Calculated properties

HSE06@PBE predicts that Cs$_2$PbO$_3$ (Cmcm, no. 63) (+1% biaxial strain in the (001) plane) has a theoretical minimum direct band gap of 2.909 eV.
PET-OMat-S (machine-learned potential) gives Pt$_3$Ni$_3$Al$_2$ (Pmmm, no. 47) (+2.4% biaxial strain in the (001) plane, other dimensions held) a strain-induced change in total energy of 18.94 meV atom⁻¹ and a ⟨σ$_∥$⟩ (tension positive) of 9.009 GPa.
DFT-PBEsol predicts that SnGeCO (P3m1, no. 156) has an average volume per atom of 15.2 Å3/atom.
PBE+D3(BJ) predicts that Ta$_2$W$_2$S$_5$Se$_3$ (Cm, no. 8) (+4.5% biaxial strain in the (100) plane) has a distance from tantalum to the furthest atom in its first coordination sphere of 2.643 Å and a strain perpendicular to the (100) plane of -1.082 %.
RPBE gives Al$_2$TaNbS$_8$ (C2, no. 5) (remark: doubtful) a hole eff. mass (directional harmonic avg.) of 1.106 m₀.
HSE06@PBE predicts that Sr$_2$PbZrO$_6$ (P4/mmm, no. 123) (at 4.5 GPa) has a theoretical bandgap energy of 2.17 eV.
DFT-PBEsol predicts that ZrTa$_2$Nb$_3$N$_6$ (C2/m, no. 12) (at 8 GPa) has a density of states within about 0.4 eV of the Fermi energy of 0.394 states/eV per atom.
DFT (LDA) gives KRbCd$_2$O$_3$ (R$\bar{3}$m, no. 166) an E$_{form}$ of -0.89 eV per atom.
DFT-PBE predicts that LuTaO$_4$ (Pc, no. 7) has a length of lattice vector a of 5.188 Å, a unit cell dimension b of 5.109 Å, a c-axis lattice parameter of 5.590 Å, a D$_{calc}$ of 9.450 g/cc, a mean nearest-neighbour (NN) spacing of 1.968 Å and a conventional-cell β of 95.07 degrees. When LuTaO4 (phase not stated) is measured, the density is 9.75 g/cm³.
DFT-r2SCAN predicts that Hf$_2$ZrNbO$_8$ (P$\bar{4}$m2, no. 115) (+1.5% uniaxial strain along [110]) has an average volume per atom of 11.0 Å3/atom.
DFT-PBEsol predicts that InAl$_2$P$_2$Sb (P3m1, no. 156) has a theoretical minimum direct band gap of 0.476 eV.
DFT-PBEsol gives Ba$_2$Hf$_2$Bi$_3$Br$_3$ (P$\bar{6}$m2, no. 187) a D$_{calc}$ of 7.859 g/cc, a mean nearest-neighbour (NN) spacing of 3.023 Å, a length of lattice vector a of 7.568 Å, a c-axis lattice parameter of 6.383 Å and a mean distance between the bismuth site and the 2 closest atoms of 2.882 Å.
revPBE predicts that FePtNi$_2$ (Pmma, no. 51) has a net spin moment of 1.22 μ_B/atom.
AM05 gives KTiSe$_2$ (R3m, no. 160) (-4.5% biaxial strain in the (0001) plane) a density of states within about 0.2 eV of the Fermi energy of 0.585 states/eV per atom, a mean carrier speed at the Fermi energy of 3.265 10⁵ m/s and a max. atomic spin moment m$_s$ of 0.000 μ_B.
DFT-PBEsol predicts that GaAl$_4$As$_5$ (R3m, no. 160) has a D$_{calc}$ of 4.020 g/cc, a mean nearest-neighbour (NN) spacing of 2.455 Å, a length of lattice vector a of 4.011 Å, a c-axis lattice parameter of 49.11 Å and a mean distance between the arsenic site and the 4 closest atoms of 2.456 Å.
PET-OMat-S (machine-learned potential) predicts that Zr$_3$CN$_2$ (P$\bar{3}$m1, no. 164) (+0.75% biaxial strain in the (11-20) plane) has an average volume per atom of 12.6 Å3/atom.